First-principles data

SiH$_{2}$CH$_{3}$* dissociation to CH$_{3}$* and SiH$_{2}$* on the Si termination of ZrSi$_{2}$(021) (c < a < b setting) was studied in rev-vdW-DF2 (remark: the barrier may be too low, as DFT didn't follow the whole path; a much lower path may exist), where its carbon-silicon distance in the activated complex (bond being broken) equals 2.53 Å, its ν‡ (magnitude of the imaginary frequency, fixed slab) equals 128 cm^-1, its q$_{Bader}$(ads) at the TS equals -0.62 e and its ΔZPE‡ (forward) equals -0.05 eV.